Simulation summary

At the ωB97M-V//r²SCAN+rVV10 level, the reaction O-H* + HfCl4 → O-HfCl3* + HCl at a full inhibitor layer of aniline (bound by aniline + OH* → C6H6N* + H2O; 4.6 per nm²), less one molecule per cell, on m-HfO₂(-111) with surface hydroxyls present as bridging OH (2.3 nm⁻²) and terminal OH (2.3 nm⁻²) (1.31 nm² cell) (remark: not checked against measurements) shows a transition-state energy referenced to the reactants at infinite separation of -0.03 eV, a barrier height measured from the adsorbed state of 0.73 eV, a shift of the transition-state energy by the inhibitor, inhibited less uninhibited surface, each at its best site of 2.57 eV, a reaction energy to the adsorbed products, relative to the separated reactants of -0.12 eV and a net reaction energy with reactants and products at infinite separation of -0.64 eV.

At the optB88-vdW//r²SCAN+rVV10 level, the reaction SiH3(NSi2H6) → SiH2(NSi2H6)* + H* at a full inhibitor layer of butanethiol (bound by BuSH → C4H9S* + ½ H2; 5.6 per nm²), less one molecule per cell, on TiN (100), bare (1.78 nm² cell) (remark: not checked against measurements; the reference layer relaxed to a lower form) shows a transition-state energy referenced to the reactants at infinite separation of 1.15 eV, a shift of the transition-state energy by the inhibitor, inhibited less uninhibited surface, each at its best site of 1.70 eV and a reaction energy to the adsorbed products, relative to the separated reactants of 0.05 eV.

At the transition-state theory on optB88-vdW//r²SCAN+rVV10 level, tetrakis(dimethylamido)hafnium adsorbed on a full inhibitor layer of (dimethylamino)trimethylsilane (bound by SiMe3(NMe2) → SiC3H9* + C2H6N*; 1.2 per nm²), less one molecule per cell, on (2×1) oxygen-covered W(110) surface (½ ML in threefold sites) (1.70 nm² cell, gas at 10 Pa) (remark: not checked against measurements; with estimated vibrations) shows a log10 θ_eq of the intact molecule at 250 °C, neglecting reactions of 0.0.

According to r²SCAN+rVV10, HfCl4 adsorbed on a full inhibitor layer of aniline (bound by aniline → C6H6N* + ½ H2; 3.3 per nm²), less one molecule per cell, on bare Ru(10-10) (0.92 nm² cell) (remark: not checked against measurements; r2SCAN+rVV10's magnetism here may be an artefact) has an energy change on adsorption of the intact molecule (negative if bound) of -1.72 eV.

According to transition-state theory on optB88-vdW//r²SCAN+rVV10, the reaction O-H* + Co(iPr-amd)2 → O-Co(iPr-amd)* + HiPr-amd (Co(iPr-amd)2 = bis(N,N'-diisopropylacetamidinato)cobalt) at a full inhibitor layer of (dimethylamino)trimethylsilane (bound by SiMe3(NMe2) + H* → SiC3H9* + C2H7N; 0.7 per nm²) on methyl-terminated amorphous SiO₂ with residual OH (2.8 Si-CH₃ and 1.4 OH per nm²), a model of SiOCH (1.45 nm² cell, gas at 10 Pa) (remark: not checked against measurements; from a constrained structure, not a true saddle; its electronic state is in doubt; one patch of a glass that a learned potential made; the slab may have a lower form; with estimated vibrations) has a log k_b (base 10, backward reaction, s⁻¹) at 250 °C of 8.4.

At the transition-state theory on optB88-vdW//r²SCAN+rVV10 level, the reaction [C6H5N]H* + AlH3(NMe3) → [C6H5N]AlH2(NMe3)* + H2 (AlH3(NMe3) = trihydrido(trimethylamine)aluminium) at a full inhibitor layer of aniline (bound by aniline → C6H6N* + ½ H2; 5.4 per nm²) on bare Cu(111) (1.48 nm² cell, gas at 10 Pa) (remark: not checked against measurements; from a constrained structure, not a true saddle; the final products' energy is unknown; with estimated vibrations) shows a log10 of the net turnover frequency in s⁻¹ at 150 °C, neglecting competing reactions of -50.6, a log10 of the net turnover frequency in s⁻¹ at 250 °C, neglecting competing reactions of -41.0 and a log10 of the net turnover frequency in s⁻¹ at 350 °C, neglecting competing reactions of -34.4.